SiO2(101) (α-cristobalite, 4.9 single Si-OH/nm²), ordered monolayer of the silanetriol C12H25F3O3Si (O-H* + R-Si(OH)3 → O-Si(OH)2R* + H2O, R = 12,12,12-trifluorododecyl)
functional: r2SCAN+rVV10 on rev-vdW-DF2 geometries
remark: not checked against measurements; the silanes aren't cross-linked; a small difference, which magnifies errors
grafting energy per additional molecule between grafting densities of 2.45 and 4.90 nm⁻² (negative = favourable): -1.7 eV

(-111) face of bare monoclinic HfO2, ordered monolayer of the phosphonic acid C12H27O3P (R-PO(OH)2 → RPO3H* + H*, R = dodecyl, H* on a surface anion)
functional: r2SCAN+rVV10 on rev-vdW-DF2 geometries
remark: not checked against measurements; a small difference, which magnifies errors; at one density or more, a proton has passed between the heads, so the equation gives their average form; at one density or more, protons moved, so the layer isn't quite the equation's product
grafting energy per additional molecule between grafting densities of 2.29 and 4.58 nm⁻² (negative = favourable): -2.8 eV

(001) face of bare monoclinic WO3, ordered monolayer of the phosphonic acid C8H19O3P (R-PO(OH)2 → RPO3H* + H*, R = octyl, H* on a surface anion)
functional: r2SCAN+rVV10 on rev-vdW-DF2 geometries
remark: not checked against measurements; a small difference, which magnifies errors; at one density or more, protons moved, so the layer isn't quite the equation's product
grafting energy per additional molecule between grafting densities of 1.84 and 3.69 nm⁻² (negative = favourable): -2.6 eV

clean TiN(100) surface, inhibitor layer of pivalic acid (bound by tBuCOOH → C5H9O2* + ½ H2), 1.78 nm² cell
functional: optB88-vdW//r2SCAN+rVV10
remark: r2SCAN+rVV10 missed its lab check on layers' densities and losses; its electronic state is in doubt
stepwise reaction energy per added molecule for a coverage increase from 3.4 to 3.9 molecules/nm²: -0.85 eV
stepwise reaction energy per added molecule for a coverage increase from 3.9 to 4.5 molecules/nm²: 0.36 eV

β-phase Si3N4(0001) covered by 6.0 OH and 6.0 NH per nm², inhibitor layer of butanal (bound by butanal + H* → C4H9O*), 1.50 nm² cell
functional: ωB97M-V//r2SCAN+rVV10
remark: r2SCAN+rVV10 missed its lab check on layers' densities and losses; the slab has a lower form; this layer may not form
stepwise reaction energy per added molecule for a coverage increase from 0 to 0.7 molecules/nm²: -0.93 eV
stepwise reaction energy per added molecule for a coverage increase from 0.7 to 1.3 molecules/nm²: -0.95 eV
stepwise reaction energy per added molecule for a coverage increase from 1.3 to 2 molecules/nm²: -0.98 eV
stepwise reaction energy per added molecule for a coverage increase from 2 to 2.7 molecules/nm²: -0.78 eV
stepwise reaction energy per added molecule for a coverage increase from 2.7 to 3.3 molecules/nm²: -0.67 eV
stepwise reaction energy per added molecule for a coverage increase from 3.3 to 4 molecules/nm²: -0.64 eV

a-MoO3 surface (4.1 OH nm⁻²) representing the native oxide of molybdenum, inhibitor layer of trimethoxy(propyl)silane (bound by Si(nPr)(OMe)3 → SiC5H13O2* + CH3O*), 1.46 nm² cell
functional: HSE06-D3(BJ)//r2SCAN+rVV10
remark: r2SCAN+rVV10 missed its lab check on layers' densities and losses; not fully relaxed; one patch of a glass that a learned potential made; the reference surface relaxed to a lower form
stepwise reaction energy per added molecule for a coverage increase from 0.7 to 1.4 molecules/nm²: -0.99 eV
stepwise reaction energy per added molecule for a coverage increase from 1.4 to 2 molecules/nm²: -0.33 eV

clean (110) surface of tungsten, inhibitor layer of butylphosphonic acid (bound by BuPO3H2 → PC4H10O3* + ½ H2), 1.48 nm² cell
functional: rev-vdW-DF2//r2SCAN+rVV10
remark: r2SCAN+rVV10 missed its lab check on layers' densities and losses
stepwise reaction energy per added molecule for a coverage increase from 0 to 0.7 molecules/nm²: -2.68 eV
stepwise reaction energy per added molecule for a coverage increase from 0.7 to 1.3 molecules/nm²: -2.74 eV
stepwise reaction energy per added molecule for a coverage increase from 1.3 to 2 molecules/nm²: -2.91 eV
stepwise reaction energy per added molecule for a coverage increase from 2 to 2.7 molecules/nm²: -2.79 eV
stepwise reaction energy per added molecule for a coverage increase from 2.7 to 3.4 molecules/nm²: -2.73 eV
stepwise reaction energy per added molecule for a coverage increase from 3.4 to 4 molecules/nm²: -2.98 eV

bare Cu(111), ordered monolayer of the phosphonic acid C4H11O3P (R-PO(OH)2 → RPO3H* + ½ H2, R = butyl)
functional: BEEF-vdW on rev-vdW-DF2 geometries
remark: not checked against measurements; a small difference, which magnifies errors
grafting energy per additional molecule between grafting densities of 3.64 and 4.55 nm⁻² (negative = favourable): -1.6 eV
grafting energy per additional molecule between grafting densities of 4.55 and 5.21 nm⁻² (negative = favourable): 0.6 eV